Calculated properties

r2SCAN gives a neutral N-site vacancy (site 3 of 3) in W7MoN8 (space group P2, monoclinic) (32-atom cell) an average outward breathing displacement of the defect's nearest neighbours of -0.034 Å and a maximum host-atom displacement of 0.097 Å. r2SCAN predicts that a neutral N-site vacancy (next to 2 In, 2 Sc and 2 Y) in YSc4In3N8 (space group C2/m, monoclinic) (32-atom cell) has an average outward breathing displacement of the defect's nearest neighbours of 0.004 Å and a maximum host-atom displacement of 0.196 Å. r2SCAN gives a neutral Mg-site vacancy in MgZr3C2 (space group P63/mmc, hexagonal) (36-atom cell) an average outward breathing displacement of the defect's nearest neighbours of 0.002 Å and a maximum host-atom displacement of 0.033 Å. r2SCAN+D3(BJ) predicts that a neutral Ti vacancy in Ti2Cl3Br3 (space group P-62m) (24-atom cell) has an average outward breathing displacement of the defect's nearest neighbours of 0.015 Å and a maximum host-atom displacement of 0.408 Å. r2SCAN predicts that a neutral P-on-B antisite defect (next to 2 N) in B4N3P (space group Amm2, orthorhombic) (64-atom cell) (remark: doubtful: the result may have an error that comes from the set-up or the analysis) has an average outward breathing displacement of the defect's nearest neighbours of 0.298 Å. r2SCAN gives a neutral Sn-on-Pt antisite (site 2 of 4) in Zr2Pt9Sn (space group P4/mmm) (24-atom cell) an average outward breathing displacement of the defect's nearest neighbours of 0.044 Å and a maximum host-atom displacement of 0.123 Å. r2SCAN gives a neutral I-site vacancy in KHgC2N2I (space group Cmcm, orthorhombic) (28-atom cell) an average outward breathing displacement of the defect's nearest neighbours of -0.110 Å and a maximum host-atom displacement of 0.164 Å. PBEsol predicts that a neutral Al-site vacancy (site 4 of 5) in NiAg4Al5 (space group Pm, monoclinic) (40-atom cell) has an average outward breathing displacement of the defect's nearest neighbours of -0.052 Å and a maximum host-atom displacement of 0.264 Å. r2SCAN gives a neutral Pd-on-Ni antisite defect in Pd3NiGe4 (space group Pm, monoclinic) (32-atom cell) an average outward breathing displacement of the defect's nearest neighbours of 0.082 Å and a maximum host-atom displacement of 0.097 Å. PBEsol predicts that a neutral Al vacancy in Ag4Zn2Al (space group Cmmm) (28-atom cell) has an average outward breathing displacement of the defect's nearest neighbours of -0.055 Å and a maximum host-atom displacement of 0.643 Å. r2SCAN predicts that a neutral Cu-site vacancy in CaYCu2Ge2 (space group P-3m1, trigonal) (24-atom cell) has an average outward breathing displacement of the defect's nearest neighbours of 0.059 Å and a maximum host-atom displacement of 0.060 Å. r2SCAN gives a neutral Ge-on-Se antisite defect (site 1 of 4) in KLaGeSe4 (space group P21, monoclinic) (28-atom cell) an average outward breathing displacement of the defect's nearest neighbours of -0.146 Å and a maximum host-atom displacement of 0.271 Å. r2SCAN predicts that a neutral La-site vacancy (next to 3 P and 3 Te) in La8AsP3Te4 (space group R-3m, rhombohedral) (32-atom cell) has an average outward breathing displacement of the defect's nearest neighbours of 0.056 Å and a maximum host-atom displacement of 0.137 Å. r2SCAN gives a neutral Mn-on-N antisite defect in Mn6N (space group C2/m, monoclinic) (28-atom cell) an average outward breathing displacement of the defect's nearest neighbours of 0.094 Å and a maximum host-atom displacement of 0.892 Å. r2SCAN predicts that a neutral Si vacancy in ZrPd2Si2 (space group I4/mmm) (25-atom cell) has an average outward breathing displacement of the defect's nearest neighbours of -0.132 Å and a maximum host-atom displacement of 0.328 Å. r2SCAN predicts that a neutral Sn-on-Pt antisite defect (next to 1 Nb, 3 Sc and 4 Sn) in ScNbPt2Sn2 (space group Pmn21, orthorhombic) (24-atom cell) has an average outward breathing displacement of the defect's nearest neighbours of 0.129 Å and a maximum host-atom displacement of 0.426 Å.